The band of the antisymmetric Ru-C stretch of CH bonded to two C and Ru (the lower in wavenumber of 2 such; one mode per cell) at the reacting site after the step Ru(EtCp)2 → C14H17Ru* + H* (Ru(EtCp)2 dissociates at a C-H bond of an ethyl's CH3) on clean Ir(111) surface (1.0 nm² supercell) was studied in DFT (PBEsol) (remark: such values missed their lab check in r2SCAN+rVV10; the product may have lower forms), where its harmonic frequency equals 398 1/cm. Ti_Hf–Y_Hf in ferroelectric orthorhombic hafnium(IV) oxide (charge 0, spin 1/2, about C1 symmetry, nucleus: Ti with 7 O at 1.88 to 2.29 Å, part of the defect, 2.15 Å from the atom with the most spin) was studied in DD-PBE0 on HSE06 geometries (remark: not checked against measurements; a lower, rearranged state exists; the electron may be partly the host's own; the sign means little, as η is near 1), where its quadrupole coupling constant eQV_zz/h for titanium-47 equals 32.5 MHz. The reaction La-O-H* + TiCl4 → La-O-TiCl3* + HCl (next cycle's ligand exchange; following O-H* + LaCp3 → O-La(C5H5)2* + CpH and then O-La(C5H5)2* + H2O → O-La(C5H5)(OH)* + CpH and then O-La(C5H5)(OH)* + H2O → O-La(OH)2* + CpH; the grafted La is bonded to two O and two OH of the surface) on (101) surface of α-cristobalite SiO₂ with 4.9 Q³ silanols per nm² (1.63 nm² surface cell) was studied in r2SCAN+rVV10 (remark: the starting surface has a lower form), where its pre-reaction HOMO level of the slab relative to E_vac equals -7.07 eV, its vacuum-aligned lowest empty level of the slab before the surface reaction equals -1.37 eV and its change in the slab's outward dipole per supercell on going from the initial surface to the saddle point equals -0.32 e Å. the reaction in which HCl cleaves the Ti–N bond of Ti(OH)₃-NHTi(OH)₃, a model fragment of an oxidised titanium nitride surface, in an aqueous medium (pathway with the new ligand coordinating to the metal first, 3 additional explicit waters, preformed etchant complex at 1 mol/L) was studied in LC-ωPBE-D3(BJ)/SMD//B3LYP-D4 (remark: this method missed its lab check; the change with temperature is unreliable; rough, as its top isn't a saddle; the metal has fewer neighbors than in many solids, so may react far more easily than its film; the metal may hold too few waters; ωB97M-V's barriers on metals are below measured ones; forms with a further bridge, which can be much lower, were left out), where its common logarithm of the transition-state theory (TST) rate per bond per second with 1 molar pre-associated etchant at 80 °C equals 8.9. Within ωB97M-V/C-PCM//B3LYP-D4, the aqueous cleavage of the Si-N bond of Si(NH2)(OH)2-N(SiH3)2 (a cluster model of silicon nitride) by F⁻ with NH4⁺ (3 further explicit waters, etchant at 1 mol/L, its parts already together, an alternative to the lowest path found, associative path) (remark: this method missed its lab check; ωB97M-V's Si-N barriers are far below those from measured etch rates) is found to have an overall free-energy barrier ΔG‡ (25 °C, largest climb from the reactants or any earlier minimum) of 61.7 kJ/mol. Within r2SCAN+rVV10//rev-vdW-DF2, the reaction COOH* → CO2* + H* on Si-terminated ZrSi2(021) (axes c < a < b) (remark: the same calculation in rev-vdW-DF2 missed its lab check) is found to have a transition-state energy relative to the adsorbed reactant of 0.77 eV. Within LAK ΔSCF on r2SCAN geometries, an In atom (neighbours O at 2.08, 2.12, 2.14 and 2.18 Å; H at 1.87 Å; nearest metal In at 3.10 Å; 1.87 Å from the defect) at an O vacancy holding two H (charge +2; as one H on metal and a hydroxyl; the missing O was bonded to 2 In and 2 Zn; nearest metals In at 2.1 Å, Zn at 2.1 Å, Zn at 2.4 Å, In at 2.8 Å and Zn at 3.0 Å) in amorphous InZnO_x (In/Zn = 1/2) (remark: not checked against measurements; a learned potential made the glass; without the cell's charged background, about 0.2 eV higher per unit of positive charge) is found to have a XPS chemical shift ΔEb of the In 3d level relative to its mean in the defect-free film of -0.04 eV. Tm-substituted m-phase ZrO₂ (P21/c) with a Tm cation fraction of 18.8% and a compensating O-vacancy fraction of 4.69% (stress-free, Zr₂₆Tm₆O₆₁ SQS supercell, one configuration) was studied in HSE06 on r2SCAN+rVV10 geometries (remark: not checked against measurements; the monoclinic phase is strongly distorted; 4f levels left out), where its calculated Eg (counting any defect levels) equals 5.3 eV. the SiH₃Cl* → SiH₃* + Cl* step on Si-terminated CoSi₂(111) at a 1,4-diisopropyl-1,4-diazabutadiene (iPr-dad) precoverage of 0.7 nm⁻² (1.49 nm² cell, iPr-dad: 1,4-diisopropyl-1,4-diazabutadiene) was studied in harmonic transition-state theory on RPBE//rev-vdW-DF2, where its log10 of the reverse rate constant in s⁻¹ at 300 °C, per site at unit coverages equals -2.3 and its log10(sr) at 300 °C, with sr the reactive sticking coefficient without blocking by the layer equals -14.2. Within ωB97M-V/C-PCM//B3LYP-D4, the reaction SiF₃-OSn(OH)₃ + H₃PO₄ (aqueous Si–O cleavage, Sn silicate cluster model) (explicit solvation by 3 further H2O, 1 mol dm⁻³ etchant, by an associative mechanism) (remark: this method missed its lab check; includes the metal's uptake of water; the metal may hold too few waters; forms with a further bridge, which can be much lower, were left out) is found to have a complexation free energy at 25 °C (reactant complex minus separated reactants) of -50.6 kJ/mol, a free energy of the Si–O bond-forming transition state TS1 relative to the isolated reactants at 25 °C of -15.5 kJ/mol, a ΔG(INT1, adduct) at 25 °C relative to separated reactants of -52.6 kJ/mol, a Gibbs free energy of TS2 (2 H transfers) relative to the separated reactants at 25 °C of -5.1 kJ/mol, a Gibbs energy ΔG of the 2nd intermediate (addition complex) relative to the infinitely separated reactants at 25 °C of -29.8 kJ/mol and a Gibbs energy ΔG of transition state 3 (silicon–oxygen bond formation) at 25 °C with respect to the reactants at infinite separation of -18.0 kJ/mol. An O atom (bonded to 3 Ga; 3.25 Å from the defect) at an O vacancy (charge +2; the missing O was bonded to 3 Ga; nearest metals Ga at 2.2 Å, Ga at 2.6 Å, Ga at 2.6 Å, Ga at 3.1 Å and Ga at 3.2 Å) in amorphous In-Ga oxide (In:Ga = 1:2) was studied in DFT (r2SCAN) (remark: such values missed their lab check; a learned potential made the glass; includes a lasting rearrangement of the glass), where its oxygen-17 quadrupolar coupling C_Q equals 5.25 MHz and its ηQ equals 0.26. an N dangling bond (backed by two Si) with added F near the interface of Si3N4 on the polar faces of Al0.25Ga0.75N (1.8 Å into the amorphous Si3N4 from interface 2, the N face, (000-1), of Al0.25Ga0.75N against Si3N4) was studied in HISS (remark: one site in one model; a metastable level in HSE06; a lower structure may be missing; a nearby site is lower; a lower state of another sort isn't counted; the same calculation in HSE06 missed its lab check), where its thermodynamic charge transition level ε(0/-1) referenced to the Al₀.₂₅Ga₀.₇₅N valence band maximum equals 4.43 eV.